We ran r²SCAN on Ca3YZr2N6 (C2/m) and found that its average imaginary part of the interband relative permittivity (800–2500 nm) is 5.5.

We ran r²SCAN on SrAl₂Sn₂ (P3̄m1, No. 164) and found that its average imaginary part of the interband relative permittivity (800–2500 nm) is 3.4.

When Ti₄AuAlN₂ (P6̄m2, No. 187) is calculated with r²SCAN, the average imaginary part of the interband relative permittivity (800–2500 nm) is 45.

When VW₇ (R3̄m, No. 166) is calculated with r²SCAN, the average imaginary part of the interband relative permittivity (800–2500 nm) is 28.

We ran r²SCAN on Ti4GaSn (C2/m) and found that its average imaginary part of the interband relative permittivity (800–2500 nm) is 31.

When HfZrBiSb (P3̄m1, No. 164) is calculated with r2SCAN+rVV10, the average imaginary part of the interband relative permittivity (800–2500 nm) is 33.

When AgIn₄Sn₄ (I4̄2m, No. 121) is calculated with r²SCAN, the average imaginary part of the interband relative permittivity (800–2500 nm) is 62.

When Hf₂Ta₃Ir (P6₃/mmc, No. 194) is calculated with r²SCAN, the average imaginary part of the interband relative permittivity (800–2500 nm) is 40.

When Ni₃CoS₄ (P4̄3m, No. 215) is calculated with r²SCAN, the average imaginary part of the interband relative permittivity (800–2500 nm) is 24.

We ran r²SCAN on ScRu3B4 (Cmcm) and found that its average imaginary part of the interband relative permittivity (800–2500 nm) is 11.

We ran r²SCAN on SrMg₂Ge (P4/nmm, No. 129) and found that its average imaginary part of the interband relative permittivity (800–2500 nm) is 15.

We ran r²SCAN on V₃Ru (Immm, No. 71) and found that its average imaginary part of the interband relative permittivity (800–2500 nm) is 47.

When YCr₂C₂ (Fddd, No. 70) is calculated with r²SCAN, the average imaginary part of the interband relative permittivity (800–2500 nm) is 33.

When NiRh₂B₂ (C2/c, No. 15) is calculated with r²SCAN, the average imaginary part of the interband relative permittivity (800–2500 nm) is 35.

When BaIn (Cmcm, No. 63) is calculated with r²SCAN, the average imaginary part of the interband relative permittivity (800–2500 nm) is 26.

We ran r²SCAN on Rh₄Ir₂Pt₃ (C2/m, No. 12) and found that its average imaginary part of the interband relative permittivity (800–2500 nm) is 77.

We ran r²SCAN on Hf₃PdPt₂Zn₂Al (Amm2, No. 38) and found that its average imaginary part of the interband relative permittivity (800–2500 nm) is 26.

When FePd₂Au₂ (I4/mmm, No. 139) is calculated with r²SCAN, the average imaginary part of the interband relative permittivity (800–2500 nm) is 46.

We ran r²SCAN on CaAuZnSi₂ (I4̄m2, No. 119) and found that its average imaginary part of the interband relative permittivity (800–2500 nm) is 12.

We ran r²SCAN on Ba₂Cu₆GaAl (R3̄m, No. 166) and found that its average imaginary part of the interband relative permittivity (800–2500 nm) is 46.

We ran r²SCAN on Sc2Pd3Cu2 (C2/m) and found that its average imaginary part of the interband relative permittivity (800–2500 nm) is 31.

We ran r²SCAN on ScFeCo₂C (P4/mmm, No. 123) and found that its average imaginary part of the interband relative permittivity (800–2500 nm) is 34.

We ran r²SCAN on FeAl₃ (iron trialuminide) (Cmcm, No. 63) and found that its average imaginary part of the interband relative permittivity (800–2500 nm) is 22.

We ran r²SCAN on ThPt₂Si₂ (P4/nmm, No. 129) and found that its average imaginary part of the interband relative permittivity (800–2500 nm) is 21.